| crystal | case | functional | remark | electron affinity [eV] |
|---|---|---|---|---|
| SnS (stannous sulfide) | free-standing 2D crystal | HSE06@PBE | - | 2.88 |
| ordered SnS₀.₅Se₀.₅ | free-standing 2D crystal | LDA | doubtful | 3.50 |
| GeBiSbTe4 | sheet | HSE06 | doubtful | 4.66 |
| BiSbSeTe2 | sheet | HSE06@PBE | doubtful | 4.45 |